Computed values

Task: estimate the RPBE on r2SCAN geometries result for an Ru atom dissolved interstitially in amorphous Ta40W35Si25 (seeded in the largest open-volume sites and relaxed, site-averaged) (remark: the same calculation in r2SCAN missed its lab check; a learned potential made the glass; other atoms move most in some hops; the glass settled further at some sites; single hops understate the barrier to diffusion).
Answer: lowest single-hop migration barrier 1.30 eV and solution energy at the transition state of the lowest-barrier hop (bulk Ru reference) 1.28 eV

Task: estimate the PBEsol on r2SCAN geometries result for an W atom dissolved interstitially in amorphous WSi2 (seeded in the largest open-volume sites and relaxed, site-averaged) (remark: the same calculation in r2SCAN missed its lab check; a learned potential made the glass; the glass settled further at some sites; single hops understate the barrier to diffusion).
Answer: lowest single-hop migration barrier 1.24 eV and solution energy at the transition state of the lowest-barrier hop (bulk W reference) 1.29 eV